First-principles data

| Formula | Space group | System | Theory | Remark | 295 K resistivity of a square nanowire, 5 nm × 5 nm cross-section [μΩ·cm] | 295 K resistivity of a square nanowire, 10 nm × 10 nm cross-section [μΩ·cm] | 295 K resistivity of a square nanowire, 20 nm × 20 nm cross-section [μΩ·cm] |
|---|---|---|---|---|---|---|---|
| YNi2Ge2 | I4/mmm, No. 139 | (100) single crystal, in-plane transport perpendicular to [010], fully diffuse surface scattering (p = 0) | r2SCAN + a Boltzmann size-effect model | not checked against measurements; its bulk resistivity comes from a calculation that missed its lab check | 27.5 | 21.5 | 18.3 |
| NiSi | Pmmn | (011) top surface, current in that plane and perpendicular to [100], single crystal with fully diffuse surfaces, with the a axis shorter than b | r2SCAN + a Boltzmann size-effect model | not checked against measurements; its bulk resistivity comes from a calculation that missed its lab check | 32.5 | 20.4 | 14.2 |